(021)-oriented HfZr2N surface (Cmc21, #36), half a plane of Zr termination above Zr and Zr by DFT-r2SCAN => workfunction 3.3 eV
Ba2Sb (I4/mmm), (110) surface, ending in half a plane of Ba over BaSb by r²SCAN+rVV10 => workfunction 2.0 eV
(010)-oriented Ba4Zn3Al surface (Pmm2, #25), Ba2ZnAl termination above Ba2Zn2 by DFT-r2SCAN => workfunction 2.8 eV
(001)-oriented KEuCu2Te4 surface (P4mm, #99), K termination above Te by r²SCAN+rVV10 => workfunction 1.6 eV
MgMnV(PO4)2F2 (P-1), (01-1) surface, ending in O over P by DFT-r2SCAN => workfunction 6.8 eV
(001)-oriented ScHfGe2 surface (Amm2, #38), Ge termination above Sc by DFT-r2SCAN => workfunction 4.6 eV
CeNi4Si (Cmmm), (110) surface, ending in CeNi over Ni by DFT-r2SCAN => workfunction 3.3 eV
Fe3Ge (Pm-3m), (111) surface, ending in Fe3Ge over Fe3Ge by DFT-r2SCAN => workfunction 4.7 eV
Rh2IrGa3 (P4/mmm), (001) surface, ending in half a plane of Ga over Rh, Ga and Ir by DFT-r2SCAN => workfunction 4.4 eV
Y3Ag2Al3 (Cmcm), (010) surface, ending in 2 Y over 2 Al by DFT-r2SCAN => workfunction 3.2 eV
CaHf2Rh3 (P4/mmm), (101) surface, ending in half a plane of CaRh over Rh by DFT-r2SCAN => workfunction 3.3 eV
(0001)-oriented Y3Co11B4 surface (P6/mmm, #191), 3 Co termination above YB2, 3 Co and YB2 by DFT-r2SCAN => workfunction 4.6 eV
Y8Ge3AsTe4 (R-3m), (10-11) surface, ending in 2 Y over GeAsTe2 by r²SCAN+rVV10 => workfunction 2.2 eV
(101)-oriented NaV3(PO4)3 surface (Ima2, #46), V termination above O by DFT-r2SCAN => workfunction 3.2 eV
C15 LaPt2 (Fd-3m), (111) surface, ending in half a plane of Pt over La by DFT-r2SCAN => workfunction 3.1 eV
(0001)-oriented Zr2VFe3 surface (R-3m, #166), 3 Fe termination above Zr by DFT-r2SCAN => workfunction 4.3 eV
SrPt5 (P6/mmm), (0001) surface, ending in 3 Pt over SrPt2 by DFT-r2SCAN => workfunction 5.6 eV
(001)-oriented YFeRh4Ga2 surface (P4/mmm, #123), YGa termination above 2 Rh by DFT-r2SCAN => workfunction 3.2 eV
Zn2GaCr3Te8 (R-3m), (10-11) surface, ending in Zn over 3 Te by r²SCAN+rVV10 => workfunction 5.7 eV
(110)-oriented PtCu3 surface (Pm-3m, #221), PtCu termination above 2 Cu by DFT-r2SCAN => workfunction 4.7 eV
(111)-oriented Li2PtIn surface (F-43m, #216), half a plane of Li termination above Li and Pt by DFT-r2SCAN => workfunction 2.8 eV
(101)-oriented La3SnO2 surface (I4/mmm, #139), half a plane of Sn termination above La by DFT-r2SCAN => workfunction 3.0 eV
MoN (Pm-3m), (100) surface, ending in Mo2N over MoN2 by DFT-r2SCAN => workfunction 3.6 eV [measured: MoN (phase not stated): work function 5.33 eV (capacitor top electrode material)]
(0001)-oriented NiPdAs surface (P-62m, #189), Ni3As2 termination above Pd3As by DFT-r2SCAN => workfunction 5.1 eV